Calculated properties

| crystal | space group | case | observed | functional | remark | result |
|---|---|---|---|---|---|---|
| L10 PtFe | P4/mmm, tetragonal | neutral point defect V_Fe, supercell size: 32 atoms | - | PBEsol | not the ground state | average outward displacement of the defect's nearest neighbors -0.022 Å; maximum host-atom displacement 0.039 Å |
| orthorhombic PbGeSSe (100) | Pmn21, orthorhombic | film 10.2 angstroms in thickness | - | PBE | - | E_surf 0.28 J/m^2 |
| hexagonal zinc telluride (10-10) | P63mc, hexagonal | film 15.1 angstroms in thickness | ZnTe (F-43m): ionisation energy = 5.79 eV | HSE06@PBE | - | ionisation energy 5.67 eV |
| hexagonal close-packed aluminum (11-20) | - | film 11.4 angstroms in thickness | - | PBE | - | DOS within ~0.2 eV of EF 0.448 states/eV per atom |
| monoclinic GaAlO3 | C2/m, monoclinic | - | - | PET-OMAD-S (machine-learned potential) | - | atomic volume 10.1 Å3/atom |
| L12 AuAg3 | Pm-3m | - | - | WC | - | DOS within ~0.2 eV of EF 0.275 states/eV per atom |
| chalcopyrite cadmium tin arsenide (110) | - | film 6.5 angstroms in thickness | CdSnAs2 (I-42d): electron affinity = 4.9 eV | HSE06 | - | CBM depth below vacuum 4.58 eV |
| Ga4AlSb5 | R3m | (11-20) surface, 6.5 Å film | - | r²SCAN+D3(BJ)+SOC | doubtful: it includes the strain energy of another functional's geometry | E_surf 0.72 J/m^2 |
| monoclinic Mg5ZnO6 | Cm, monoclinic | neutral point defect V_Mg (site 5 of 5), 36-atom cell, μi = μi(pure element) | - | PBEsol | - | ΔEf 8.15 eV |
| δ′-dititanium nitride (110) | - | film 4.4 angstroms in thickness | - | PET-OMat-S (machine-learned potential) | - | E_surf 2.54 J/m^2 |
| C40 NbSi2 | P6222 | (0001) surface, 10.9 Å film | - | PET-OMat-S (machine-learned potential) | - | E_surf 1.87 J/m^2 |
| monoclinic SnPb3Se2Te2 (100) | C2/m, monoclinic | film 7.2 angstroms in thickness | - | PBEsol | doubtful: the gap is so narrow that the bands may be crossed or inverted | calculated energy gap 0.07 eV |
| tetragonal Fe2CoNi | P4/mmm, tetragonal | - | - | MACE-MPA-0 (machine-learned potential) | - | elastic stiffness c44 111.0 GPa; polycrystalline Poisson's ratio ν (Hill average) 0.336 |
| TiAl3-type TaGa3 | - | - | - | PBEsol | - | DOS within ~0.4 eV of EF 0.234 states/eV per atom |
| HfTa2C3 | P-3m1 | - | - | PBE | - | frequency of the lowest Γ-point optical mode (negative values denote imaginary frequencies) 103.9 cm⁻¹ |
| monoclinic Ni2Cu3 (001) | C2/m, monoclinic | film 7.9 angstroms in thickness | - | r2SCAN | - | DOS within ~0.2 eV of EF 1.004 states/eV per atom |
| Au3Ag2 | - | thin (001)-oriented layer, ~7 Å thick ({110} of the parent cubic lattice), outermost Ag replaced by Cd | - | PBEsol | - | DOS within ~0.2 eV of EF 0.426 states/eV per atom |
| tetragonal SnPb3O4 | I4mm, tetragonal | nanosheet, 2 layers thick | - | LDA | doubtful | CBM depth below vacuum 3.48 eV |
| trigonal In2AlSb3 (11-20) | P3m1, trigonal | film 9.1 angstroms in thickness | - | PET-OMAD-S (machine-learned potential) | - | E_surf 0.45 J/m^2 |
| ordered BiBr1.5Cl1.5 | - | nanosheet | - | LAK | doubtful | CBM depth below vacuum 4.24 eV |
| orthorhombic tetraindium triselenide (In4Se3) | Pnnm, orthorhombic | - | - | SevenNet-0 (machine-learned potential) | doubtful: it relaxed to a cell whose proportions differ from the given one's by over 8% | ΔEf -0.44 eV atom⁻¹ |
| trigonal TiSn2SiO8 | P3m1, trigonal | - | - | r2SCAN | doubtful: the cell and its end members may not have kept one structure | mixing energy relative to TiSi3O8 and TiSn3O8 in the P3m1 structure 10.27 meV per atom |
| ordered AlTe0.5Se0.5 | - | nanosheet | - | PBEsol | - | unit-cell edge length a 3.898 Å; unit cell dimension b 20.15 Å; vertical distance between the top and bottom atoms 5.273 Å |
| C15 ScCo2 | - | neutral point defect V_Co, supercell size: 24 atoms | - | PBE | - | average outward displacement of the defect's nearest neighbors -0.017 Å; maximum host-atom displacement 0.027 Å |